- HfTi3Nb2N6 (P4/mmm): rev-vdW-DF2 N(E) within ~0.4 eV of E_F 0.436 states/eV per atom
- SnSi2Ge3 (I-4m2): MACE-MPA-0 (machine-learned potential) B_0 64 GPa
- Ga3AlN4 (P3m1), +2% biaxial strain in the (0001) plane: r²SCAN E_strain 12.27 meV atom⁻¹, average in-plane normal stress (+ tensile, − compressive) 8.536 GPa
- W2MoTi3Si3 (I4mm): optB88-vdW N(E) within ~0.2 eV of E_F 0.825 states/eV per atom
- Sr2HfTiO6 (P4/mmm), under biaxial strain of +4.5% in the (110) plane, other dimensions fixed: GGA-PBEsol m_e* 0.73 m_0
- In3Ga3Al2As8 (P3m1): PET-OMat-S (machine-learned potential) formation energy from the elements -0.30 eV atom⁻¹
- HgZnSeTe (R3m), -2% uniaxial strain along [0001]: GGA-PBE lowest zone-center optical phonon frequency (negative if imaginary) 29.50 cm^-1
- GeHf5N8 (Pm): mBJ (remark: doubtful) m_e* 0.48 m_0